Calculated properties

At the optB88-vdW//rev-vdW-DF2 level, Ta(N(CH3)2)2 on Al-terminated Al3Ta(110) (remark: the same calculation in rev-vdW-DF2 missed its lab check) shows a ΔE_form (ref. Ta(s), CH4(g), NH3(g), H2(g)) of 2.51 eV. At the hybrid DFT (HSE06) level, O interstitial in amorphous In-Ga-Zn-O (In:Ga:Zn = 10:1:1) (mean over 3 sites with 3 In + 1 Zn around the defect's anion, Fermi level at the conduction band minimum, against ½O2) (remark: a learned potential made the glass; not checked against measurements, and a related check on crystals missed) shows an energy required to form the defect in charge state -2 of -0.45 eV. At the RPBE//rev-vdW-DF2 level, RuCl on CsCl-structured RuSi(110), mixed Ru/Si termination (remark: the same calculation in rev-vdW-DF2 missed its lab check) shows a reaction energy of formation from solid ruthenium, gaseous HCl and gaseous H2 of 0.36 eV. According to hybrid DFT (HSE06), the F dopant at the O site of amorphous Ga-Zn-O with cation ratio Ga:Zn = 1:5 (O site originally coordinated by two Ga (1.82, 1.84 Å) and one Zn (1.98 Å), Fermi level at the CBM, referenced to ½F2 and ½O2) (remark: a learned potential made the glass; not checked against measurements; one site in one model; the ion has left its site, so it's more like an interstitial near a neutral vacancy) has an energy required to form the defect in charge state -1 of 0.09 eV. At the optB88-vdW//rev-vdW-DF2 level, SiN adsorbed on Si-terminated Mo3Si(110) (remark: the same calculation in rev-vdW-DF2 missed its lab check) shows a formation energy relative to NH3(g), SiH4(g) and H2(g) of -0.42 eV. At the rev-vdW-DF2 level, atomic silicon adsorbed on iridium (211) (remark: this method missed its lab check) shows a formation energy with SiH4(g) and H2(g) as reference states of -2.46 eV. At the HISS level, a Ga vacancy near the interface of Al2O3 on GaN(0001) (3.4 Å into the GaN from interface 1, the Ga face, (0001), of GaN against Al2O3, at a site bonded to 4 N, Fermi level at the VBM of GaN, against α-Ga) (remark: one site in one model; not converged with the cell's size; a hybrid's energy for a metal is a doubtful reference; not checked against measurements) shows a formation energy of the -3 charge state of 14.23 eV. At the hybrid DFT (HSE06) level, Cl_i in a-In-Ga-O (In:Ga = 1:5) (site-averaged, EF at the CBM, relative to ½Cl2) (remark: a learned potential made the glass; not checked against measurements) shows an energy required to form the defect in charge state -1 of -0.71 eV. At the RPBE//rev-vdW-DF2 level, SiIOCH(CH2N(CH3)2)(CH3) adsorbed on the Ni termination of δ-Ni2Si(100) (unit cell with b < a < c) (remark: the same calculation in rev-vdW-DF2 missed its lab check) shows a formation energy (against CH4(g), NH3(g), H2O(g), SiH4(g), HI(g) and H2(g)) of 3.41 eV. At the hybrid DFT (HSE06) level, O_i near the SiO2/Si3N4 interface (0.5 Å into the amorphous Si3N4 from interface 1, bonded to 2 Si at charge +1, bonded to 2 Si at charge -2, Fermi level at the VBM of amorphous Si3N4, against O2 molecules) (remark: one site in one model; the defect moves or rebonds away from this site; its depth differs with its charge; not checked against measurements) shows a formation energy of the -1 charge state of 0.73 eV. According to optB88-vdW//rev-vdW-DF2, the cyclo[CCH2CH2CHCHCH2CH2CH] surface species on ruthenium (0001) (remark: the same calculation in rev-vdW-DF2 missed its lab check) has a formation energy with CH4(g) and H2(g) as reference states of 6.27 eV. According to hybrid DFT (HSE06), interstitial O in amorphous InGaZnO4 (cooled at 270 K/ps) (at a site where it rests at charge 0 as a peroxide ion, with O bonded to Zn at 2.00 Å, In at 2.07 Å, Ga at 2.30 Å, and O bonded to Ga at 1.95 Å, In at 2.31 Å, In at 2.56 Å, Fermi level at the conduction band minimum, against ½O2) (remark: a learned potential made the glass; not checked against measurements, and a related check on crystals missed; one site in one model) has an energy required to form the defect in charge state 0 of 1.14 eV. According to DFT (r2SCAN), a substitutional nitrogen impurity (N_O) in amorphous In-Ga-Zn-O of composition In:Ga:Zn = 5:1:6 (parent site O, CN = 3: Ga 1.82 Å, In 2.15 Å, In 2.16 Å, Fermi level: CBM, references: ½N2, ½O2) (remark: a learned potential made the glass; not checked against measurements, and a related check on crystals missed; a single hole may be bound too weakly; one site in one model; may include the glass's own relaxation) has an energy required to form the defect in charge state 0 of 4.39 eV. According to r2SCAN+rVV10//rev-vdW-DF2, CH3C(CH)NCCHN adsorbed on Al/Co-terminated CoAl(110) (remark: the same calculation in rev-vdW-DF2 missed its lab check; the energy of spin polarization is rev-vdW-DF2's; the slab's lower magnetic state isn't used) has a formation energy relative to CH4(g), NH3(g) and H2(g) of 6.07 eV. At the r2SCAN+rVV10//rev-vdW-DF2 level, cyclo[C(CH2CH3)CH2CH2CHCH] adsorbed on Al/Ni-terminated NiAl(110) (remark: the same calculation in rev-vdW-DF2 missed its lab check) shows a formation energy with CH4(g) and H2(g) as reference states of 6.85 eV. At the hybrid DFT (HSE06) level, an interstitial N2 molecule in amorphous In-Ga-Zn oxide (In:Ga:Zn = 3:2:1) (at a site beside a void where it rests at charge 0 as an N2 molecule, with N bonded to Zn at 2.43 Å, and N bonded to no metal, Fermi level at the conduction band minimum, against N2 gas) (remark: a learned potential made the glass; not checked against measurements; without dispersion; one site in one model) shows an energy required to form the defect in charge state 0 of 1.57 eV. At the HISS level, a substitutional nitrogen impurity (N_O) in amorphous In-Ga-Zn-O of composition In:Ga:Zn = 3:1:1 (parent site O, CN = 3: Zn 1.91 Å, In 2.02 Å, In 2.03 Å, Fermi level: CBM, references: ½N2, ½O2) (remark: a learned potential made the glass; not checked against measurements, and a related check on crystals missed; one site in one model) shows an energy required to form the defect in charge state +1 of 5.59 eV and an energy required to form the defect in charge state -1 of 3.91 eV. According to DFT (r2SCAN), interstitial Cl in amorphous In-Ga-Zn oxide (In:Ga:Zn = 5:1:3) (at a site where it rests at charge -1 as a chloride ion, with Cl bonded to Zn at 2.49 Å, Zn at 2.72 Å, In at 2.74 Å, Fermi level at the conduction band minimum, against ½Cl2) (remark: a learned potential made the glass; not checked against measurements; one site in one model) has an energy required to form the defect in charge state -1 of -0.28 eV. According to r2SCAN+rVV10//rev-vdW-DF2, the CH3CH2CH2CH/Co(0001) adsorption system (remark: the same calculation in rev-vdW-DF2 missed its lab check) has a formation energy with CH4(g) and H2(g) as reference states of 2.92 eV. At the rev-vdW-DF2 level, MoI adsorbed on the Mo(110) surface precovered with 8.0 × 10^14 O atoms/cm² (1.12 nm² surface supercell) (remark: this method missed its lab check on clean surfaces; the layer rearranges into a higher form than its reference, and a lower one may exist) shows a reaction energy of formation from solid molybdenum, gaseous HI and gaseous H2 of -0.50 eV. At the r2SCAN+rVV10//rev-vdW-DF2 level, Ti(CH3C(CH3)O) adsorbed on Si-terminated C49-TiSi2(021) (axes a < c < b) (remark: the same calculation in rev-vdW-DF2 missed its lab check) shows a ΔE_form (ref. Ti(s), CH4(g), H2O(g), H2(g)) of 0.31 eV. At the RPBE//rev-vdW-DF2 level, SiClOC(CH3)(CHC(CH3)(O)) adsorbed on Co/Si-terminated CoSi(100) (remark: the same calculation in rev-vdW-DF2 missed its lab check) shows a formation energy relative to CH4(g), H2O(g), SiH4(g), HCl(g) and H2(g) of 4.93 eV. At the optB88-vdW//rev-vdW-DF2 level, CHCHC adsorbed on the NiSi (010) facet terminated by nickel and silicon (b axis shortest, c axis longest) (remark: the same calculation in rev-vdW-DF2 missed its lab check) shows a formation energy with CH4(g) and H2(g) as reference states of 3.06 eV. According to rev-vdW-DF2, Co(CH2CHCH2)(CO)2 adsorbate on CoSi2(111), Si-terminated (remark: this method missed its lab check; some starts fell apart, so it may be short-lived) has a ΔE_form (ref. Co(s), CH4(g), H2O(g), H2(g)) of 5.60 eV.